Computed values

When monoclinic YCuSnSe3 (yttrium copper tin selenide) (P21/m) is calculated with DFT (r2SCAN), the electric field gradient Vzz at Sn is 2.90 ×10²¹ V/m² and the Sn-site field-gradient asymmetry parameter is 0.91. When triclinic Na4FeAl3O8 (sodium iron aluminum oxide) (P1) is calculated with r2SCAN+U, the electric field gradient Vzz at Fe is 1.21 ×10²¹ V/m² and the Fe-site field-gradient asymmetry parameter is 0.84. When orthorhombic SrZnGaAl2 intermetallic (Imm2) is calculated with DFT (r2SCAN), the electric field gradient Vzz at Sr is 2.06 ×10²¹ V/m², the Sr-site field-gradient asymmetry parameter is 0.06, the Sr quadrupolar coupling magnitude is 15.2 MHz, the highest zero-field quadrupole resonance frequency of the Sr nuclei is 2.53 MHz, the electric field gradient Vzz at Zn is -3.43 ×10²¹ V/m² and the Zn-site field-gradient asymmetry parameter is 0.02. When orthorhombic Ca2Au3Bi intermetallic (Pmm2) is calculated with DFT (r2SCAN), the electric field gradient Vzz at Bi is -38.0 ×10²¹ V/m², the Bi-site field-gradient asymmetry parameter is 0.84, the Bi quadrupolar coupling magnitude is 388 MHz and the highest zero-field quadrupole resonance frequency of the Bi nuclei is 60.8 MHz.